Computed values

Q: What does PET-OMat-S (machine-learned potential) give for a neutral Ag-site vacancy (site 4 of 5) in Sn$_{4}$Cu$_{6}$Ag$_{5}$Ni in Pm (32-atom cell, from the pure elements)?
A: The E$_{f}$ is 0.23 eV.

Task: estimate the MACE-MPA-0 (machine-learned potential) result for a neutral native Pd interstitial in Bi$_{2}$Pd$_{2}$Sr in P$\bar{1}$ (30-atom cell, from the pure elements).
Answer: E$_{f}$ -0.05 eV

Q: What does DFT-r2SCAN give for a neutral Ca-site vacancy in Zn$_{4}$CaGe$_{3}$ in P4/mmm (32-atom cell, from the pure elements)?
A: The E$_{f}$ is 2.21 eV.

Q: What does PET-OMat-S (machine-learned potential) give for neutral Ge on the Ag site in Ag$_{2}$Pd$_{6}$Ge in P$\bar{6}$2m (27-atom cell, from the pure elements)?
A: The E$_{f}$ is -1.39 eV.